DFT-PBEsol predicts that fcc Cu Σ3(111)[1-10] symmetrical tilt grain boundary with B solute (one solute atom per 0.66 nm²) (remark: only its sign in r2SCAN was checked against measurements) has a Rice-Wang change in cleavage work per impurity atom (negative when embrittling), impurity left in place on cleavage of -0.36 eV. DFT (r2SCAN) predicts that Sn at the [001] Σ13 (510) symmetric tilt grain boundary in bcc Mo (one solute atom per 0.76 nm²) (remark: only its sign was checked against measurements) has a solute-induced change in the work of separation per solute atom in the Rice-Wang model, lowest-energy site on either fracture surface (negative = embrittling) of -1.76 eV and a Δ(2γ_int), solute at its most stable site on either fracture surface of -0.37 J/m^2. DFT-PBEsol gives Ni at the (10-12)[1-210] symmetric tilt grain boundary in hcp Ru (one solute atom per 0.69 nm²) (remark: only its sign in r2SCAN was checked against measurements) a Rice-Wang change in cleavage work per impurity atom (negative when embrittling), impurity left in place on cleavage of 0.11 eV.